A Ga atom (bonded to 4 O; 3.18 Å from the defect) at an O vacancy (charge +2; the missing O was bonded to 1 In and 2 Ga; nearest metals Ga at 1.8 Å, In at 2.1 Å, Ga at 2.6 Å, Ga at 3.2 Å and In at 3.3 Å) in In-Ga-O in the amorphous phase (In:Ga at. ratio 1:2) was studied in r²SCAN (remark: not checked against measurements; a learned potential made the glass; includes a lasting rearrangement of the glass; without the cell's charged background, about 0.2 eV higher per unit of positive charge; with the core hole its sign may differ), where its initial-state Ga 1s binding-energy shift (relative to its element's mean in the defect-free film) equals -0.18 eV and its initial-state Ga 1s binding-energy shift (relative to the same atom without the defect) equals 0.03 eV.